First-principles data

Q: What does dielectric-dependent r2SCAN hybrid on r2SCAN geometries give for Be substituting for Al at a mixed (a+c) threading dislocation in aluminum nitride (space group P63mc) (slip vector 1/3⟨11-23⟩, slip plane (1-100), line sense [0001], minimum-energy core found, single defect in a cell 10.0 Å long along the line) (remark: the same calculation in r2SCAN missed its lab check in Si; may not be converged with the cell's size)?
A: The defect–dislocation binding energy for q = -1, positive for attraction is 2.20 eV.

Task: estimate the HSE06 hybrid DFT result for a N–Na defect pair (NO–NaMg) in magnesia (charge +3, spin 1/2, about C1 symmetry, nucleus: O with 1 N at 1.37 Å and 6 Mg at 2.18 to 2.47 Å, 1.37 Å from the atom with the most spin).
Answer: ¹⁷O principal hyperfine coupling constant (smallest in magnitude) 10.6 MHz, ¹⁷O principal hyperfine coupling constant (middle by magnitude) 12.9 MHz, largest-magnitude principal value of the ¹⁷O hyperfine tensor -72.5 MHz and core-polarization contribution to the ¹⁷O isotropic hyperfine coupling constant 21.2 MHz

Task: estimate the rev-vdW-DF2 result for CH3CHCHC(CH3)O* → CH3CCHC(CH3)O* + H* on Al/Cu-terminated θ-CuAl2(101) (remark: this method missed its lab check).
Answer: activation energy (E_a) relative to the adsorbed reactant state 1.10 eV and transition-state energy relative to the gas-phase reactant -0.69 eV

Task: estimate the G0W0@ωB97X-D3(BJ)//ωB97X-D3(BJ) result for gaseous SnMe(OH) (name: hydroxo(methyl)tin) (remark: not checked against measurements).
Answer: binding energy of occupied level 8, counted from the highest, with levels of like energy grouped 22.0 eV and binding energy of occupied level 9, counted from the highest, with levels of like energy grouped 29.6 eV

Task: estimate the G0W0@ωB97X-D3(BJ)//ωB97X-D3(BJ) result for gaseous SiMe2(OEt) (name: ethoxodimethylsilicon) (remark: not checked against measurements).
Answer: binding energy of occupied level 19, counted from the highest, with levels of like energy grouped 24.2 eV and binding energy of occupied level 20, counted from the highest, with levels of like energy grouped 30.8 eV

Q: What does RPBE ΔSCF on r2SCAN+rVV10 geometries give for a Cl atom (bonded to W) of intact adsorbed WOCl4 on clean (110) surface of molybdenum (surface coverage 0.89 nm⁻²) (remark: its lab check passed, but had no case like this; partly dissociated, with a bond stretched by over 18%; at best metastable, as a reacted form is lower; a charge-transfer final state, so the main line may lie higher)?
A: The Cl 2p3/2 binding energy (referenced to the Fermi level, calibrated to one measured line) is 197.83 eV.

Task: estimate the HSE06 hybrid DFT result for a N–Ti defect pair (NO–TiZr) in monoclinic zirconium dioxide (space group P21/c) (ground-state configuration in each charge state) (remark: not checked against measurements).
Answer: ΔV_rel (q = +2, E_F = E_V) -2.7 Å³ and relaxation volume in charge state +2 with the Fermi level at the conduction band minimum -3.8 Å³

Task: estimate the LAK on r2SCAN geometries result for an O atom (of a hydroxyl; neighbours Zn at 1.93 Å (which has 4 O), Zn at 1.93 Å (4 O); H at 1.022 Å; 1.02 Å from the defect) at interstitial H (charge -1; as a hydroxyl; nearest metals Zn at 2.4 Å, Zn at 2.6 Å, Zn at 2.7 Å, Zn at 2.9 Å and Zn at 3.0 Å) in a-InZnO (In:Zn = 1:5) (remark: such values missed their lab check; a learned potential made the glass; it may ionize in a larger cell; metals trap two of the electrons, and in HSE06 such forms are almost never as stable as charge +1).
Answer: ¹⁷O C_Q -4.44 MHz and η_Q 0.80

Q: What does r2SCAN meta-GGA give for orthorhombic MgZnO2 (Pmc2₁) doped with In at 3.12% of the Mg sites, i.e. 6.6×10²⁰ In per cm³ (neutral dopants arranged periodically in an ordered alloy, fixed undoped r2SCAN cell, without spin-orbit interaction) (remark: not checked against measurements)?
A: The shift of the valence band maximum on doping, referenced to the host atomic cores is -0.016 eV, the unfolded spectral weight of the valence band maximum is 97 %, the fraction of the valence band edge state on indium is 0.0 %, the doping-induced conduction band edge shift (aligned at the host cores) is -0.179 eV, the retained spectral weight at the conduction band minimum (CBM) is 94 % and the In character of the CBM is 8.5 %.

Task: estimate the r2SCAN meta-GGA result for the 28 In atoms in amorphous In-Ga-Zn oxide (In:Ga:Zn = 2:1:2) (defect-free, quenched sample 5) (remark: such values missed their lab check, which had only other elements; a learned potential made the glass).
Answer: mean absolute ¹¹⁵In quadrupolar coupling constant C_Q over all sites 191 MHz, average absolute nuclear quadrupole coupling constant (C_Q) of ¹¹⁵In for the 17 sites with 5-fold oxygen coordination 212 MHz and average absolute nuclear quadrupole coupling constant (C_Q) of ¹¹⁵In for the 9 sites with 6-fold oxygen coordination 165 MHz

Q: What does DD-r2SCAN give for a W–vacancy defect pair (WIn–VGa) in IGZO (space group P2/m) (ordered-cation cell, In site, coordination number 6 (O), d_avg = 2.19 Å, M = 1 μB (q = +1), M = 0 μB (q = 0), metastable at q = +1) (remark: the same atoms are lower as another defect)?
A: The mass-weighted displacement ΔQ between charge states +1 and 0 is 4.34 amu^½ Å and the largest single-atom relaxation between charge states +1 and 0 is 0.22 angstrom.

Q: What does ωB97M-V/SMD//B3LYP-D4 give for the aqueous cleavage of the Si-O bond of Si(CH3)2-O in the ring Si(CH3)2O(SiH2O)3 (a cluster model of a low-k organosilicate) by acid hydrolysis with H3O⁺ (3 further explicit waters, etchant at 1 mol/L, associative path) (remark: this method missed its lab check; the change with temperature is unreliable; probably too high, as the hydronium must stay beside the bond)?
A: The Gibbs energy of activation at 80 °C taken as the largest increase from the reactants or any preceding minimum is 110.7 kJ mol⁻¹, the log10 of the reaction rate per bond in 1/s from the Eyring equation at 80 °C with 1 M etchant is -3.5, the Gibbs energy of activation at 160 °C taken as the largest increase from the reactants or any preceding minimum is 126.0 kJ mol⁻¹ and the log10 of the reaction rate per bond in 1/s from the Eyring equation at 160 °C with 1 M etchant is -2.2.